Calculated properties

r2SCAN gives substitutional P on the Si site near the interface of nitrided SiO2 on 4H-SiC(11-20) (4H-SiC side, 2.2 Å from interface no. 1) (remark: one site in one model; one charge is only metastable; the same calculation in HSE06 missed its lab check) an E_t − E_v (+1/-1), 4H-SiC of 2.95 eV. HSE06 predicts that interstitial C near the interface of Al2O3 on 4H-SiC(0001) (3.1 Å into the amorphous Al2O3 from interface 1, the Si face, (0001), of 4H-SiC against Al2O3, bonded to 1 Al + 2 O at charge +2, bonded to 4 Al at charge -4) (remark: one site in one model; includes a wider rearrangement of the stack; the defect moves or rebonds away from this site; not converged with the cell's size; its depth differs with its charge; this method missed its lab check) has an E_t − E_v (-3/-4), 4H-SiC of 2.18 eV, a -3/-4 transition level below the CBM of 4H-SiC of 0.95 eV, a defect level (-3/-4) above E_V of a-Al2O3 of 4.08 eV and a CTL (-3/-4) depth below the a-Al2O3 CBM of 1.36 eV.